tetragonal Co₂NiAl₃ (P4/mmm, tetragonal), neutral aluminum vacancy (next to 4 Co and 4 Ni), supercell of 24 atoms by HSE06 hybrid DFT → D(E) averaged from about 0.4 eV below to about 0.4 eV above E_F 0.249 states/eV per atom
SnBiSe3 (P21/m) by DFT-LDA → D(E) averaged from about 0.2 eV below to about 0.2 eV above E_F 0.388 states/eV per atom